Computed values

Crystal	Space group	Case	Functional	Remark	Spring constant for stretching between selenium and the closest silicon atom [eV/Å²]	Radial force constant kr between Se and each of the 2nd to 4th closest neighbouring Si atoms [eV/Å²]
diamond cubic Si	Fd-3m, No. 227	selenium at a substitutional site, zero net charge	r2SCAN	rough, as its electronic state depends on the k-points; sensitive to a small gap between the defect's levels	2.9	1.6